First-principles data

With DFT-PBEsol, we obtain for ZrV9Mo2Si4 (space group P1) (close pair) (remark: doubtful: the cells may differ in a second way, such as a distortion that only some of them made, so their differences needn't come from the stated change) an interaction energy of the pair (negative for attraction) of -0.510 eV. Calculations on Sc14Hf14Ir19Pd2 (space group P1) (close pair) with DFT-PBEsol (remark: doubtful: the cells may differ in a second way, such as a distortion that only some of them made, so their differences needn't come from the stated change) yield an interaction energy of the pair (negative for attraction) of -0.107 eV. Calculations on Sr7TaO8 (space group I4/mmm) (far pair) with MACE-MPA-0 (machine-learned potential) yield an interaction energy of the pair (negative for attraction) of 0.626 eV. With r2SCAN+SOC, we obtain for Ga7HgP4As4 (space group P1) (middle pair) (remark: doubtful: it includes the strain energy of another functional's geometry) an interaction energy of the pair (negative for attraction) of -0.124 eV. With EAM (force field), we obtain for monoclinic Ta12MoW5 (space group Cm, no. 8) (middle pair) an interaction energy of the pair (negative for attraction) of 0.000 eV. With optB88-vdW, we obtain for Sr4Mg2In6Al7Cd (space group Amm2) (middle pair) (remark: doubtful: it includes the strain energy of another functional's geometry) an interaction energy of the pair (negative for attraction) of 0.061 eV. With HISS, we obtain for cubic Mn8Al7As (space group Fd-3m, no. 227) (far pair) (remark: doubtful: it includes the strain energy of another functional's geometry) an interaction energy of the pair (negative for attraction) of -0.077 eV. Calculations on Sr8Cu7Pd (space group Amm2) (close pair) with BEEF-vdW (remark: doubtful: it includes the strain energy of another functional's geometry) yield an interaction energy of the pair (negative for attraction) of 0.174 eV. Calculations on orthorhombic Zr7TiCo4 (space group Imma, no. 74) (far pair) with r2SCAN+SOC (remark: doubtful: it includes the strain energy of another functional's geometry) yield an interaction energy of the pair (negative for attraction) of 0.044 eV. With HSE06+D3(BJ), we obtain for Nb3Mo9S6As2Se16 (space group Cm) (far pair) (remark: doubtful: it includes the strain energy of another functional's geometry) an interaction energy of the pair (negative for attraction) of -0.044 eV. Calculations on monoclinic Mg4Pd9AuP4 (space group Cm, no. 8) (close pair) with DFT-PBEsol (remark: doubtful) yield an interaction energy of the pair (negative for attraction) of 0.753 eV. With PET-OMat-S (machine-learned potential), we obtain for Rb13Ba2Au5Br10 (space group P1) (close pair) an interaction energy of the pair (negative for attraction) of 0.739 eV. Calculations on In7HgP4As4 (space group P1) (close pair) with r2SCAN-L (remark: doubtful: it includes the strain energy of another functional's geometry) yield an interaction energy of the pair (negative for attraction) of -0.016 eV. With DFT-HSE06, we obtain for triclinic Cs6Na2Pb7Sb (space group P1, no. 1) (far pair) (remark: doubtful: it includes the strain energy of another functional's geometry) an interaction energy of the pair (negative for attraction) of 0.040 eV. With HSE12s, we obtain for monoclinic Ga7SeN8 (space group Cm, no. 8) (close pair) (remark: doubtful: it includes the strain energy of another functional's geometry) an interaction energy of the pair (negative for attraction) of -1.276 eV. With r2SCAN+SOC, we obtain for tetragonal Ni5SbGe2S8 (space group I-4m2, no. 119) (far pair) (remark: doubtful: it includes the strain energy of another functional's geometry) an interaction energy of the pair (negative for attraction) of -0.162 eV. With PET-OMAD-S (machine-learned potential), we obtain for orthorhombic La6Pd12PtZn4 (space group Amm2, no. 38) (middle pair) an interaction energy of the pair (negative for attraction) of 0.448 eV. Calculations on Hg7BiO8 (space group P1) (middle pair) with rVV10 yield an interaction energy of the pair (negative for attraction) of -0.327 eV. Calculations on rhombohedral PdW15 (space group R-3m, no. 166) (close pair) with EAM (force field) yield an interaction energy of the pair (negative for attraction) of -0.373 eV. With DFT-PBEsol, we obtain for triclinic Ga13Pb2Al10N25 (space group P1, no. 1) (middle pair) an interaction energy of the pair (negative for attraction) of -0.245 eV. Calculations on Mg4B15Ge (space group P1) (far pair) with DFT-r2SCAN (remark: doubtful: the reference from which the result counts may be unsound) yield an interaction energy of the pair (negative for attraction) of -1.726 eV. Calculations on triclinic W9Mo2Si16 (space group P1, no. 1) (far pair) with DFT-HSE06 (remark: doubtful: it includes the strain energy of another functional's geometry) yield an interaction energy of the pair (negative for attraction) of -1.195 eV. Calculations on monoclinic In6SnP4As2Sb (space group C2, no. 5) (close pair) with vdW-DF-cx (remark: doubtful: it includes the strain energy of another functional's geometry) yield an interaction energy of the pair (negative for attraction) of -0.043 eV. With rVV10, we obtain for monoclinic In8MgSe7 (space group Cm, no. 8) (middle pair) (remark: doubtful) an interaction energy of the pair (negative for attraction) of -0.283 eV. Calculations on triclinic Ca2Co4Ga5Ge (space group P1, no. 1) (far pair) with PET-MAD-S 1.6 (machine-learned potential) yield an interaction energy of the pair (negative for attraction) of -0.186 eV. With PET-OMat-S (machine-learned potential), we obtain for triclinic Pd3Nb6S16Br2 (space group P1, no. 1) (middle pair) (remark: doubtful: it includes the strain energy of another functional's geometry) an interaction energy of the pair (negative for attraction) of -0.105 eV. Calculations on FeW7B4 (space group C2/m) (close pair) with r2SCAN+rVV10 (remark: doubtful: it includes the strain energy of another functional's geometry) yield an interaction energy of the pair (negative for attraction) of 0.007 eV. Calculations on orthorhombic In2Al6SnSb7 (space group Imm2, no. 44) (middle pair) with SCAN+rVV10 (remark: doubtful: it includes the strain energy of another functional's geometry) yield an interaction energy of the pair (negative for attraction) of -0.203 eV. With DFT-r2SCAN, we obtain for rhombohedral Nb24Te7Br (space group R3, no. 146) (close pair) (remark: doubtful) an interaction energy of the pair (negative for attraction) of -0.003 eV. With DFT (LDA), we obtain for Ga13Pb2As12Sb3 (space group Cm) (far pair) (remark: doubtful: it includes the strain energy of another functional's geometry) an interaction energy of the pair (negative for attraction) of 0.207 eV. With DFT-HSE06, we obtain for triclinic MgGa5AlN2P5 (space group P1, no. 1) (middle pair) (remark: doubtful: it includes the strain energy of another functional's geometry) an interaction energy of the pair (negative for attraction) of -0.955 eV. Calculations on triclinic W9Tl2Si16 (space group P1, no. 1) (far pair) with DFT-HSE06 (remark: doubtful: it includes the strain energy of another functional's geometry) yield an interaction energy of the pair (negative for attraction) of -0.383 eV.